First-principles data

Formula & Symmetry & Case & Theory & Magnetization M [μB per atom] \\
\hline
Co$_2$NiAg & F$\bar{4}$3m, no. 216 & at 10 GPa & PBE & 1.01 \\
NaCuFeF$_6$ & P321, no. 150 & - & PBE+U & 0.44 \\